DFT results

LDA gives WHf₃S₈ in Imm2 a calculated E_g of 0.00 eV.
PBE gives Sr₃VP₃ in Cmce a lattice parameter along the a axis of 18.46 Å, a length of lattice vector b of 6.507 Å and a lattice constant c of 12.43 Å.